DFT results

## MoSnSe$_4$ in Cm
rVV10 results
formation energy: -0.2 eV per atom

## Sr5CaAs4P2 in Amm2
MACE-MPA-0 (machine-learned potential) results
formation energy: -1.1 eV per atom

## InAl$_3$Sc$_2$Te$_8$ in C2/m
PET-MAD-S 1.6 (machine-learned potential) results
formation energy: -0.8 eV per atom

## monoclinic Pb3Hg3SeTeS4 in Cm
PET-OMAD-S (machine-learned potential) results
formation energy: -0.2 eV per atom

## In$_8$Sr in I4/mmm
r²SCAN+D4 results
remark: doubtful: it includes the strain energy of another functional's geometry
formation energy: -0.2 eV per atom

## GaPdCaSr in Amm2
r²SCAN+SOC results
remark: doubtful: it includes the strain energy of another functional's geometry
formation energy: -0.6 eV per atom

## ZrTi2Sn2Se10 in C2/m, sheet, 1 layer
PET-MAD-S 1.6 (machine-learned potential) results
remark: doubtful: it includes the strain energy of another functional's geometry
formation energy: -1.0 eV per atom

## ZrLa$_2$CaO$_6$ in R$\bar{3}$
r²SCAN results
formation energy: -3.6 eV per atom

## Ba$_2$Pd$_4$As$_2$BiSb in Cmcm
r²SCAN results
formation energy: -0.8 eV per atom

## TiP$_2$S$_6$ in R3, two-dimensional structure, number of layers: 1
rVV10 results
formation energy: -0.6 eV per atom

## Ga$_4$V$_2$Hf in I4/mmm
r²SCAN+D3(BJ)-ATM+SOC results
remark: doubtful: it includes the strain energy of another functional's geometry
formation energy: -0.4 eV per atom

## Pt$_2$Ni$_3$Rh$_3$Ag in Cm
PET-OMat-S (machine-learned potential) results
formation energy: 0.1 eV per atom

## Al$_3$Zn$_4$ in P6$_3$/m
SevenNet-l3i5 (machine-learned potential) results
formation energy: 0.0 eV per atom

## BaAg2Sb2 in P4/nmm
optB88-vdW results
remark: doubtful: it includes the strain energy of another functional's geometry
formation energy: -0.5 eV per atom

## AlGaS$_2$Se in Cm
r²SCAN+rVV10 results
formation energy: -1.0 eV per atom

## SnGeS2SeTe in P1
rev-vdW-DF2 results
formation energy: -0.2 eV per atom

## Ni$_6$Ge$_2$Si in P$\bar{6}$2m
LDA results
remark: doubtful: it includes the strain energy of another functional's geometry
formation energy: -0.4 eV per atom

## Ca$_4$PbBa$_3$Te$_8$ in I4/mmm
HSE06 results
formation energy: -1.7 eV per atom

## Ta4AlSi in I422
LDA results
remark: doubtful: it includes the strain energy of another functional's geometry
formation energy: -0.4 eV per atom

## Pd$_4$YSr$_3$ in Cm
optB88-vdW results
remark: doubtful: it includes the strain energy of another functional's geometry
formation energy: -0.8 eV per atom

## PdBaO$_3$ in C2/m
PBEsol results
formation energy: -1.6 eV per atom

## VBa$_2$N$_3$ in Cmce
r²SCAN results
formation energy: -1.3 eV per atom

## SnPd$_5$ in Cmmm
SevenNet-0 (machine-learned potential) results
formation energy: -0.3 eV per atom

## alpha-nickel(II) molybdate in C2/m
r²SCAN+rVV10 results
formation energy: -1.9 eV per atom
expt.: formation enthalpy = -251.3 kcal/mol (298 K)

## magnesium titanium trioxide in P$\bar{1}$
r²SCAN+D3(BJ) results
formation energy: -3.1 eV per atom
expt.: MgTiO3 (R-3): formation enthalpy = -1571.8 kJ/mol, or -3.2581 eV/atom (298 K)

## NbTaTi$_2$N$_4$ in I4/mmm
PBEsol results
formation energy: -1.5 eV per atom

## ZnAgHf in I4mm
r²SCAN results
formation energy: -0.1 eV per atom

## Co$_2$IrTi$_3$ in P4/mmm
MACE-MPA-0 (machine-learned potential) results
remark: doubtful: it relaxed to a cell whose proportions differ from the given one's by over 8%
formation energy: -0.5 eV per atom

## Ru$_5$Co$_3$Ni$_2$ in Amm2
SevenNet-l3i5 (machine-learned potential) results
formation energy: 0.1 eV per atom

## TiZr$_3$Te$_{12}$ in Cm
PET-OMat-S (machine-learned potential) results
remark: doubtful: it includes the strain energy of another functional's geometry
formation energy: -0.7 eV per atom

## TiRb$_2$Br$_4$I$_2$ in C2/m
r²SCAN results
formation energy: -1.7 eV per atom

## Au$_4$Sr$_2$Ba$_2$As$_3$P in C2
PBEsol results
remark: doubtful: it relaxed to a cell whose proportions differ from the given one's by over 8%
formation energy: -0.8 eV per atom